{"formula": "Ru6GaGe", "sg": "P-6m2", "xc": "LDA", "remark": "doubtful: the cell and its end members may not have kept one structure", "energy of mixing ΔE_mix (reference states: Ru3Ge and Ru3Ga, both in space group P63/mmc) [meV per atom]": 0.217}